Relaxed structures from a DFT study of the aqueous cleavage of the Si-O bond of Si(OH)3-OC(O)CH3 (a cluster model of deposited SiO2) by HF2⁻; 3 further explicit waters

They can include metastable forms and fragments. Learned potentials proposed many of the starting structures.

The reactants' complex (2 C, 2 F, 13 H, 8 O and 1 Si atoms, charge -1, singlet), relaxed in B3LYP-D4 in a continuum of water:
26
pbc="F F F"
C -3.548 -0.208 -2.821
C -2.402 0.308 -2.007
O -1.888 1.406 -2.137
O -1.972 -0.574 -1.092
Si -0.729 -0.37 0.019
O -0.685 -1.835 0.71
O 0.688 -0.059 -0.728
O -1.18 0.84 1.002
F 0.783 1.995 2.254
F 1.817 0.291 3.437
O 1.784 2.294 -0.198
O 1.523 -2.149 2.185
O 2.847 -1.758 -0.22
H -3.867 0.539 -3.557
H -4.383 -0.461 -2.149
H -3.244 -1.137 -3.327
H 0.094 -2.011 1.313
H 1.632 -1.306 2.676
H -0.476 1.315 1.523
H 1.356 1.067 2.907
H 1.365 3.057 -0.625
H 1.478 2.32 0.741
H 1.083 0.857 -0.635
H 2.137 -2.065 1.417
H 2.133 -1.135 -0.487
H 3.653 -1.221 -0.199

The products' complex (2 C, 2 F, 13 H, 8 O and 1 Si atoms, charge -1, singlet), relaxed in B3LYP-D4 in a continuum of water:
26
pbc="F F F"
C 2.557 0.305 -2.753
C 2.062 -0.226 -1.426
O 1.283 0.53 -0.752
O 2.432 -1.365 -1.034
Si 0.316 -1.652 1.93
O 0.962 -2.565 0.759
O 0.563 -0.07 1.64
O -1.23 -2.026 2.237
F 1.051 -1.992 3.328
F -2.902 -1.371 0.383
O -1.358 1.785 2.202
O -0.999 1.465 -1.833
O -2.715 0.956 0.095
H 3.127 -0.452 -3.307
H 3.197 1.183 -2.57
H 1.702 0.647 -3.357
H 1.564 -2.107 0.088
H 0.874 0.174 0.697
H -1.902 -1.807 1.53
H -2.808 -0.192 0.22
H -0.623 1.129 2.106
H -1.775 1.581 3.053
H -0.109 1.192 -1.487
H -0.926 2.414 -2.014
H -2.076 1.157 -0.661
H -2.268 1.308 0.925

An intermediate (2 C, 2 F, 13 H, 8 O and 1 Si atoms, charge -1, singlet), relaxed in B3LYP-D4 in a continuum of water:
26
pbc="F F F"
C 2.615 -0.132 -2.648
C 2.002 0.149 -1.302
O 1.9 1.313 -0.865
O 1.584 -0.893 -0.659
Si 0.609 -1.108 0.956
O 1.689 -2.317 1.346
O 0.883 0.472 1.413
O -0.705 -1.429 -0.032
F -0.257 -1.409 2.38
F -3.294 -1.237 1.008
O -1.21 1.92 2.36
O -1.439 0.688 -1.637
O -3.025 1.096 0.55
H 3.325 -0.968 -2.575
H 3.112 0.759 -3.05
H 1.811 -0.441 -3.337
H 2.386 -2.444 0.687
H 1.285 1.01 0.685
H -1.552 -1.541 0.443
H -3.206 -0.209 0.823
H -0.427 1.378 2.082
H -1.418 1.622 3.259
H -0.686 1.297 -1.678
H -1.092 -0.109 -1.169
H -2.492 1.09 -0.288
H -2.398 1.44 1.245
